{"formula": "orthorhombic CdAu2SiS4", "sg": "Pmn2_1, #31", "xc": "hybrid DFT (HSE06)", "calculated band-gap energy [eV]": 2.36}
{"formula": "Zr2AuGa3", "sg": "R-3m", "case": "-1.2% biaxial strain in the (11-20) plane", "xc": "PET-MAD-S 1.6 (machine-learned potential)", "volume per atom [Å^3/atom]": 17.0}
{"formula": "SnO", "sg": "Cmce", "case": "at 4 GPa", "xc": "DFT-LDA", "calculated band-gap energy [eV]": 0.97, "measured": "SnO (P4/nmm) at ambient pressure: band gap 0.7 eV (indirect, approximate)"}
{"formula": "tetragonal ordered Cd0.5Zn0.5Se0.25Te0.75", "sg": "P-4m2, #115", "xc": "DFT (PBEsol)", "calculated smallest valence-to-conduction band gap at the same k-point [eV]": 0.701}